DFT results

Calculations on Sn_{P} in zinc-blende indium phosphide (net charge -1 e) with hybrid DFT (HSE06) yield a nearest-neighbor Sn–In distance (4 In atoms) of 2.68 Å and a Sn–In stretching force constant for the 4 nearest In neighbors of 7.9 eV/Å².